Calculated properties

compound, case, method, remark, ¹⁷O C_Q [MHz]
a-InGaZnO (In:Ga:Zn = 1:2:1), "O atom (bonded to 2 Ga and 1 Zn; 2.67 Å from the defect) at an O vacancy holding one H (charge +1; as H on metal; the missing O was bonded to 1 In, 2 Ga and 1 Zn; nearest metals Ga at 1.8 Å, In at 2.0 Å, Ga at 2.5 Å, Zn at 2.6 Å and Ga at 3.7 Å)", LAK on r2SCAN geometries, such values missed their lab check; a learned potential made the glass, 4.74
amorphous In-Ga-O with In:Ga = 2:1, "O atom (bonded to 4 In at 2.05 to 2.43 Å), sample 2, generated by quenching, no defect introduced", r2SCAN with semicore states, such values missed their lab check; a learned potential made the glass, -3.16